DFT results

## MgZn3S4 (R3m)
DFT (PBEsol) results
harmonic mean of the directional hole effective masses: 0.438 mₑ

## triclinic nitrogen(IV) oxide (NO₂) (P1̄, #2), under 1.5 GPa
HSE06+D3 results
remark: doubtful
harmonic mean of the directional hole effective masses: 1.482 mₑ